Calculated properties

Task: estimate the r2SCAN result for V5GaSi2 in I4/mcm.
Answer: states at the Fermi level per eV per atom of its element (V 3d) 1.07, states at the Fermi level per eV per atom of its element (Si 3p) 0.082, states at the Fermi level per eV per atom of its element (Ga 4s) 0.008 and states at the Fermi level per eV per atom of its element (Ga 4p) 0.15

Task: estimate the r2SCAN result for ZrNbMn in Imma.
Answer: shear modulus 57.6 GPa, Young's modulus 148 GPa, Poisson ratio 0.29, density 7.23 g/cm³, hydrostatic bulk modulus 115 GPa and universal anisotropy index 0.09